Computed values

α-Al2O3 (space group R-3c, No. 167), La incorporated on the Al sublattice paired with Mg incorporated on the Al sublattice (La_{Al}–Mg_{Al}), charge 0, spin 1/2, about C1 symmetry, nucleus: Mg with 6 O at 1.89 to 2.27 Å, part of the defect, 2.27 Å from the atom with the most spin | PBEsol on HSE06 geometries | spin density integrated over the atom's Voronoi cell -0.001 electrons
hexagonal La2O3 (space group P-3m1, No. 164), Hf incorporated on the La sublattice paired with Zr incorporated on the La sublattice (Hf_{La}–Zr_{La}), charge +1, spin 1/2, about Cs symmetry, nucleus: Hf with 6 O at 2.12 to 2.14 Å, part of the defect, 4.0 Å from the atom with the most spin | PBEsol on HSE06 geometries (remark: this charge is never the stable one) | spin density integrated over the atom's Voronoi cell 0.006 electrons
4H-SiC (space group P6_3mc, No. 186), Cl incorporated on the C sublattice paired with Ti incorporated on the Si sublattice (Cl_{C}–Ti_{Si}), 4H polytype, charge +1, spin 1, on the quasi-cubic site of C and the quasi-cubic site of Si, about Cs symmetry, nucleus: Si with 4 C at 1.89 to 1.90 Å and 1 Si at 2.62 Å, 5.75 Å from the atom with the most spin, mean of 2 alike | r2SCAN on HSE06 geometries (remark: the ground state is unsure) | spin density integrated over the atom's Voronoi cell 0.062 electrons
antiferrodistortive SrTiO3, Ru incorporated on the Ti sublattice (Ru_{Ti}), charge +1, spin 3/2, about C1 symmetry, nucleus: Ru with 6 O at 1.90 to 1.96 Å, part of the defect and with the most spin | DD-PBE0 on HSE06 geometries (remark: some of the distortion may be the host's own) | spin density integrated over the atom's Voronoi cell 1.959 electrons
diamond cubic Si (space group Fd-3m, No. 227), substitutional Au atom paired with a substitutional Ga atom (Au_{Si}–Ga_{Si}), charge +1, spin 1/2, about Cs symmetry, nucleus: Ga with 3 Si at 2.39 to 2.40 Å and 1 Au at 2.64 Å, part of the defect, 4.08 Å from the atom with the most spin | DFT-HSE06 | spin density integrated over the atom's Voronoi cell 0.012 electrons | s-orbital spin population in the atom's PAW sphere -0.002 electrons | l = 1 component of the spin population in the atom's PAW sphere 0.009 electrons | integrated d spin density inside the atomic PAW sphere 0.006 electrons
monoclinic ZrO2, Ni incorporated on the Zr sublattice (Ni_{Zr}), charge +1, spin 1/2, about C1 symmetry, nucleus: Zr with 7 O at 2.04 to 2.26 Å, 4.23 Å from the atom with the most spin | r2SCAN on HSE06 geometries (remark: a lower, rearranged state exists) | spin density integrated over the atom's Voronoi cell 0.000 electrons
beta-Ga2O3, Mg incorporated on the Ga sublattice paired with Si incorporated on the Ga sublattice (Mg_{Ga}–Si_{Ga}), charge +1, spin 1/2, on the Ga site with 4 O at a mean 1.84 Å and the Ga site with 6 O at a mean 2.00 Å, about C1 symmetry, nucleus: Si with 4 O at 1.64 to 1.66 Å, part of the defect, 4.48 Å from the atom with the most spin | DD-PBE0 on HSE06 geometries | spin density integrated over the atom's Voronoi cell 0.000 electrons
rutile GeO2 (space group P4_2/mnm, No. 136), Cd incorporated on the Ge sublattice (Cd_{Ge}), charge -1, spin 1/2, about D2h symmetry, nucleus: Cd with 6 O at 2.07 to 2.11 Å, part of the defect and with the most spin | PBEsol on HSE06 geometries | spin density integrated over the atom's Voronoi cell 0.176 electrons
hafnium zirconium oxide (HfZrO4) (space group Pc, No. 7), La incorporated on the Hf sublattice paired with W incorporated on the Hf sublattice (La_{Hf}–W_{Hf}), polar orthorhombic phase, Hf and Zr in alternate (001) planes, charge -2, spin 3/2, about C1 symmetry, nucleus: Zr with 7 O at 2.05 to 2.31 Å, 3.46 Å from the atom with the most spin | DD-PBE0 on HSE06 geometries | spin density integrated over the atom's Voronoi cell 0.014 electrons
zinc-blende SiGe (space group F-43m), Sn on Ge's site next to interstitial H, an ordered alloy, charge 0, spin 1/2, about C3v symmetry, nucleus: H with 1 Si at 1.56 Å, part of the defect, 4.41 Å from the atom with the most spin | DFT-HSE06 (remark: this charge is never the stable one; sensitive to the k-mesh) | spin density integrated over the atom's Voronoi cell 0.064 electrons | s-orbital spin population in the atom's PAW sphere 0.033 electrons
zinc-blende InP (space group F-43m, No. 216), Sn incorporated on the In sublattice paired with a missing P atom (Sn_{In}–v_{P}), charge +1, spin 1/2, about Cs symmetry, nucleus: P with 3 In at 2.56 to 2.57 Å and 1 Sn at 2.61 Å, 4.91 Å from the atom with the most spin, mean of 2 alike | DD-PBE0 on HSE06 geometries (remark: this charge is never the stable one) | spin density integrated over the atom's Voronoi cell 0.050 electrons
beta-Si3N4, Si on the N site paired with Si on the N site (Si_{N}–Si_{N}), charge -1, spin 1/2, on the N site with 3 Si at a mean 1.73 Å and the N site with 3 Si at a mean 1.73 Å, about C1 symmetry, nucleus: Si with 3 N at 1.75 to 1.81 Å and 1 Si at 2.17 Å, with the most spin | r2SCAN on HSE06 geometries (remark: this charge is never the stable one) | spin density integrated over the atom's Voronoi cell 0.242 electrons
quartz (SiO2) (space group P3_221, No. 154), Al incorporated on the Si sublattice paired with Hf incorporated on the Si sublattice (Al_{Si}–Hf_{Si}), charge 0, spin 1/2, about C1 symmetry, nucleus: Si with 4 O at 1.60 to 1.62 Å, 4.75 Å from the atom with the most spin | r2SCAN on HSE06 geometries (remark: HSE06, which gave the structure, may spread the hole too far) | spin density integrated over the atom's Voronoi cell 0.000 electrons
monoclinic HfO2, Sn incorporated on the Hf sublattice paired with the O self-interstitial (Sn_{Hf}–O_{i}), charge -1, spin 1/2, about C1 symmetry, nucleus: Hf with 8 O at 2.06 to 2.32 Å, 2.1 Å from the atom with the most spin | r2SCAN on HSE06 geometries (remark: this charge is never the stable one) | spin density integrated over the atom's Voronoi cell -0.014 electrons
zinc-blende GaAs (space group F-43m), interstitial Ta, charge +1, spin 1, about C3v symmetry, nucleus: Ga with 4 As at 2.44 to 2.48 Å, 4.75 Å from the atom with the most spin, mean of 3 alike | PBEsol on HSE06 geometries | spin density integrated over the atom's Voronoi cell 0.008 electrons
wurtzite GaN, Fe incorporated on the Ga sublattice paired with Li incorporated on the Ga sublattice (Fe_{Ga}–Li_{Ga}), charge 0, spin 5/2, about C1 symmetry, nucleus: Fe with 4 N at 1.85 to 1.95 Å, part of the defect and with the most spin | DFT-HSE06 (remark: the ground state is unsure; may be spin-contaminated) | spin density integrated over the atom's Voronoi cell 3.841 electrons | s-orbital spin population in the atom's PAW sphere 0.018 electrons | l = 1 component of the spin population in the atom's PAW sphere 0.079 electrons | integrated d spin density inside the atomic PAW sphere 3.660 electrons
HfSiO4 (space group I4_1/amd, No. 141), La incorporated on the Hf sublattice paired with La incorporated on the Hf sublattice (La_{Hf}–La_{Hf}), charge -1, spin 1/2, about C2h symmetry, nucleus: La with 8 O at 2.27 to 2.50 Å, part of the defect, 2.33 Å from the atom with the most spin, mean of 2 alike | DFT-HSE06 | spin density integrated over the atom's Voronoi cell 0.012 electrons | s-orbital spin population in the atom's PAW sphere 0.002 electrons | l = 1 component of the spin population in the atom's PAW sphere 0.021 electrons | integrated d spin density inside the atomic PAW sphere -0.011 electrons
sinoite (Si2N2O), Ni incorporated on the Si sublattice (Ni_{Si}), charge -1, spin 3/2, about C1 symmetry, nucleus: Si with 1 O at 1.59 Å and 3 N at 1.73 to 1.74 Å, 3.15 Å from the atom with the most spin | r2SCAN on HSE06 geometries | spin density integrated over the atom's Voronoi cell 0.011 electrons
wurtzite AlN (space group P6_3mc, No. 186), Ca incorporated on the Al sublattice paired with Zr incorporated on the Al sublattice (Ca_{Al}–Zr_{Al}), charge +1, spin 1/2, about C1 symmetry, nucleus: Ca with 5 N at 2.16 to 2.76 Å, part of the defect, 2.19 Å from the atom with the most spin | r2SCAN on HSE06 geometries | spin density integrated over the atom's Voronoi cell 0.046 electrons
rutile SnO2 (space group P4_2/mnm, No. 136), Tc incorporated on the Sn sublattice (Tc_{Sn}), charge +2, spin 1/2, about D2h symmetry, nucleus: Sn with 6 O at 2.04 to 2.17 Å, 3.76 Å from the atom with the most spin, mean of 4 alike | DD-PBE0 on HSE06 geometries | spin density integrated over the atom's Voronoi cell 0.003 electrons
C (space group Fd-3m, No. 227), substitutional Al atom paired with a substitutional Be atom (Al_{C}–Be_{C}), charge 0, spin 1/2, about Cs symmetry, nucleus: C with 4 C at 1.50 to 1.55 Å, 1.5 Å from the atom with the most spin | r2SCAN on HSE06 geometries | spin density integrated over the atom's Voronoi cell 0.000 electrons
diamond-cubic Ge (space group Fd-3m), C on Ge's site next to N on Ge's site, at the measured lattice, charge -2, spin 1/2, about C1 symmetry, nucleus: Ge with 3 Ge at 2.49 to 2.54 Å, 3.22 Å from the atom with the most spin | DD-PBE0 on HSE06 geometries (remark: probably depends on the cell's size) | spin density integrated over the atom's Voronoi cell 0.117 electrons
cubic Y2O3 (space group Ia-3, No. 206), Al incorporated on the Y sublattice (Al_{Y}), charge -1, spin 1/2, on the Y site with 6 O at a mean 2.28 Å, about C1 symmetry, nucleus: Y with 6 O at 2.22 to 2.47 Å, with the most spin | PBEsol on HSE06 geometries | spin density integrated over the atom's Voronoi cell 0.188 electrons
zinc-blende GaP (space group F-43m, No. 216), missing Ga atom paired with a H interstitial defect (v_{Ga}–H_{i}), charge 0, spin 1, about C3v symmetry, nucleus: P with 1 H at 1.41 Å and 3 Ga at 2.36 Å, 3.94 Å from the atom with the most spin | PBEsol on HSE06 geometries | spin density integrated over the atom's Voronoi cell 0.011 electrons